First-principles data

Mg₂Ga₂Se₃S₂ in No. 164, temperature: 600 K
functional: r²SCAN+rVV10
median heat-carrier MFP: 25 nm
median speed of heat-carrying phonons: 2.3 km s⁻¹
median phonon lifetime (heat-carrying modes): 9.8 ps

SrFe₂(P₂O₇)₂ in No. 2, temperature: 600 K
functional: r²SCAN+U
median heat-carrier MFP: 2.8 nm
median speed of heat-carrying phonons: 2.8 km s⁻¹
median phonon lifetime (heat-carrying modes): 1.1 ps

RuO₂F in No. 52, temperature: 300 K
functional: r2SCAN
median heat-carrier MFP: 48 nm
median speed of heat-carrying phonons: 2.4 km s⁻¹
median phonon lifetime (heat-carrying modes): 17 ps

Cr3Pt in Pm-3n, at 300 K
functional: r2SCAN
median heat-carrier MFP: 48 nm
median speed of heat-carrying phonons: 2.4 km s⁻¹
median phonon lifetime (heat-carrying modes): 20 ps

FeAs₄ in No. 12, temperature: 300 K
functional: r2SCAN
median heat-carrier MFP: 68 nm
median speed of heat-carrying phonons: 2.8 km s⁻¹
median phonon lifetime (heat-carrying modes): 24 ps

Cu₂Al₃ in No. 164, temperature: 600 K
functional: r2SCAN
median heat-carrier MFP: 11 nm
median speed of heat-carrying phonons: 3.5 km s⁻¹
median phonon lifetime (heat-carrying modes): 3.0 ps

Ca₃(BO₃)As in No. 194, temperature: 300 K
functional: r2SCAN
median heat-carrier MFP: 16 nm
median speed of heat-carrying phonons: 3.1 km s⁻¹
median phonon lifetime (heat-carrying modes): 5.6 ps

spinel CdFe₂O₄ in No. 227, temperature: 600 K
functional: r²SCAN+U
median heat-carrier MFP: 32 nm
median speed of heat-carrying phonons: 3.0 km s⁻¹
median phonon lifetime (heat-carrying modes): 8.7 ps